Crystal; Symmetry; System; Method; Remark; Result; measured
AlNiMoTa; #216; -; HSE06; -; energy of formation -0.19 eV/atom; -
WC-type MoC; -; +1% biaxial strain parallel to (10-10); PBEsol+DMFT; -; "largest lasting moment of a d shell in the paramagnet 0.000 μB; largest instantaneous moment of a d shell 1.706 μB; mass enhancement of the quasiparticles 1.061"; -
GaInSTe; #164; -1% biaxial strain parallel to (0001); HSEsol; -; theoretical band gap 0.38 eV; -
BiAgSF2; #63; -; PBEsol; -; volume 19.4 Å³/atom; -
rock-salt TiN; #225; +1.5% biaxial strain parallel to (001); PBEsol; -; phonon-limited resistivity at 300 K 16.3 μΩ cm; unstrained TiN (fcc, Fm-3m): resistivity 21.7 μΩ cm (293 K)
Cd4ZnSeTe4; R3m; -; PET-OMat-S (machine-learned potential); -; "shear modulus (Hill average) 14.42 GPa; Young's modulus (Hill average) 38.29 GPa; elastic constant C11 59.59 GPa; elastic constant C12 26.86 GPa; elastic constant C13 23.63 GPa; elastic constant C33 65.44 GPa"; -
Ca3BaO4; #221; -; RPA@r²SCAN; -; energy of formation -2.95 eV/atom; -
SnPb4S3Se2; #44; -3% biaxial strain parallel to (100); SevenNet-l3i5 (machine-learned potential); -; "energy relative to the unstrained cell 13.65 meV/atom; mean in-plane stress, positive in tension -2.726 GPa"; -
Ti3TaSi4; #25; -; r²SCAN; -; density of states within about 0.2 eV of the Fermi level 0.418 states/eV per atom; -
AuNa4IBrCl; #10; ε_[001] = +0.8%, uniaxial; r²SCAN; -; "lattice constant a 7.263 Å; lattice constant b 4.223 Å; lattice constant c 7.514 Å; density 4.057 g/cm³; mean distance to the nearest neighbour 2.941 Å; shortest distance from Au to its first shell of neighbours 3.032 Å"; -
Zn3Mg2O5; #119; under an applied pressure of 6 GPa; PBEsol; without LO-TO splitting; top optical phonon 641 cm-1; -
AlZnBS4; #82; -; PBEsol; without LO-TO splitting; top optical phonon 662 cm-1; -
InGa3P3As; Cm; -; r²SCAN+D4; doubtful: it includes the strain energy of another functional's geometry; energy of formation -0.45 eV/atom; -
Co4Eu2AsP3; #38; -; PBEsol; doubtful; density of states within about 0.2 eV of the Fermi level 1.126 states/eV per atom; -
Hg2Pb4Se5Te; #164; -; r²SCAN; -; volume 28.2 Å³/atom; -
KTlO2; P63/mmc; on the lattice of KInO2; PBEsol; doubtful; "mean electronic relative permittivity 4.752; long-wavelength refractive index (mean over directions) 2.180"; -
ZrHfGe2O8; #8; under an applied pressure of 5 GPa; r²SCAN; without LO-TO splitting; top optical phonon 823 cm-1; -
Al3IrCo2; #123; -; HSE06; -; "transverse speed of sound in a polycrystal 3.662 km/s; elastic Debye temperature 526.0 K"; -
Rb2ZrClI3Br2; Cm; +2% uniaxial strain along [001]; PBEsol; -; volume 37.5 Å³/atom; -
Ga2Mg; #166; -; PBEsol; -; "elastic constant C44 26.47 GPa; Drude plasma energy (mean over directions) 7.468 eV; Drude plasma energy (in the basal plane) 7.969 eV; Drude plasma energy (along c) 6.347 eV; resistivity times mean free path, ρλ (mean over directions) 8.921 10⁻¹⁶ Ω m²; resistivity times mean free path, ρλ (in the basal plane) 7.886 10⁻¹⁶ Ω m²"; -
In4As2PSb; I-4; +1% biaxial strain in the (001) plane; r²SCAN; -; strain normal to the (001) plane -1.091 %; -
ZnLiPO4; #82; ε_[100] = +1%, uniaxial; PBEsol; -; static permittivity 5.9; -
IrRbS2; #166; -; r²SCAN; -; volume 21.1 Å³/atom; -
CuCsC2; #123; -; r²SCAN; -; lowest optical phonon at the zone centre (negative if imaginary) 28.67 cm⁻¹; -